Calculated properties

As measured, Sn3MgCs2Se8 (P212121) has a band gap of 1.92 eV (orthorhombic). At the G₀W₀@HSE06 level, Sn3MgCs2Se8 in P2_12_12_1, orthorhombic (geometry from r2SCAN plus rVV10 nonlocal correlation) shows a theoretical bandgap of 2.9 eV.

Experimentally, C (Fd-3m) has a band gap of 5.5 eV (diamond, 300 K). At the CAM-B3LYP level, C in Fd-3m, cubic (using the r²SCAN-relaxed structure) shows a theoretical bandgap of 8.7 eV.

Measurements on LiBaF3 (Pm-3m) find a band gap of 9.8 eV. At the r2SCAN0 level, LiBaF3 in Pm-3m shows a theoretical bandgap of 10.0 eV.

When BAs (F-43m) is measured, the band gap is 1.82 eV (zincblende). According to r2SCAN+D4, cubic BAs has a theoretical bandgap of 1.4 eV.